FeSr2SbO6 (C2/m, No. 12) by PBE+U -> net magnetic moment μ 0.00 Bohr magnetons per atom
CoNiSi (F-43m) by LDA (remark: doubtful) -> net magnetic moment μ 0.25 Bohr magnetons per atom